First-principles data

Crystal & Space group & Case & Method & Remark & Result \\
\hline
ordered AlP$_{0.4}$As$_{0.6}$(11$\bar{2}$0) surface & R3m & t$_{film}$ = 8.0 Å & rSCAN & - & computed band-gap energy 1.5 eV \\
O$_4$SnZr & P$\bar{3}$m1 & P$_{\mathrm{O}}$ defect (next to 3 Sn), sublattice concentration 1/16 & LDA & doubtful: it includes the strain energy of another functional's geometry & energy of substitution 5.0 eV \\
ordered Ge$_{1.5}$Si$_{1.5}$N$_4$ & C2 & Ga$_{\mathrm{Si}}$ defect (site 1 of 2), sublattice concentration 1/6 & PBEsol & - & a-axis lattice constant 9.408 Å; unit cell dimension b 6.733 Å; unit-cell edge length c 6.592 Å; mean distance between the dopant and its 4 nearest neighbours 1.919 Å; volume change per atom 2.063 % \\
CaClF(11$\bar{2}$0) surface & P6$_3$/mmc & t$_{film}$ = 7.9 Å & r2SCAN+rVV10 & - & ionization potential (IP) 7.3 eV \\
PtRu$_2$(010) surface & Immm & t$_{film}$ = 5.7 Å & LDA+SOC & - & workfunction 5.3 eV \\
orthorhombic NiSiTi(001) surface & Pnma & t$_{film}$ = 10.5 Å & PBE & - & mean distance to the closest neighbouring atom 2.398 Å; film thickness measured between the outermost atomic centers 9.268 Å; minimum nearest-neighbour distance 2.274 Å \\
GeSiTi(100) surface & Fdd2 & t$_{film}$ = 6.2 Å & LDA & doubtful: it includes the strain energy of another functional's geometry & specific surface energy 2.2 J/m^2 \\
AsGa$_3$P$_2$(100) surface & Cmc2$_1$ & t$_{film}$ = 17.5 Å & PBEsol & - & computed band-gap energy 1.2 eV \\
NbSSe & P3m1 & In$_{\mathrm{Nb}}$ defect (site 1 of 4), In doping level: 25% & PBE+D3(BJ) & - & a-axis lattice constant 3.411 Å; unit-cell edge length c 24.20 Å; mean distance between the dopant and its 6 nearest neighbours 2.657 Å; volume change per atom 4.577 % \\
w-InN(10$\bar{1}$0) surface & - & t$_{film}$ = 6.1 Å & PBE & doubtful: it includes the strain energy of another functional's geometry & specific surface energy 1.2 J/m^2 \\
Cl$_4$Zr & P$\bar{1}$ & - & SCAN & - & computed maximum bandgap in the neighbourhood of the Fermi energy 3.987 eV; computed energy gap between occupied and unoccupied states 3.987 eV \\
WC-type NbN & P-6m2 & - & RPBE & - & density of states N(E) averaged over approximately E$_F$ ± 0.2 eV 0.113 states/eV per atom \\
HfO$_4$Si & I4$_1$md & - & LAK & doubtful: it includes the strain energy of another functional's geometry & ΔE$_{mix}$ vs. P42/mnm SiO$_2$ and P42/mnm HfO$_2$ 182.6 meV per atom \\
Fe2SbAsS2 & P-1 & - & PBEsol & doubtful & hole effective mass (harmonic mean over directions) 1.369 m_e \\
AgIn$_3$Ni(11$\bar{2}$0) surface & P3m1 & t$_{film}$ = 9.3 Å & PBEsol & - & density of states N(E) averaged over approximately E$_F$ ± 0.2 eV 0.474 states/eV per atom \\
ordered PbS$_{0.5}$Se$_{0.5}$(11$\bar{2}$0) surface & P3m1 & t$_{film}$ = 10.1 Å & r2SCAN & - & electron affinity (EA) 2.8 eV \\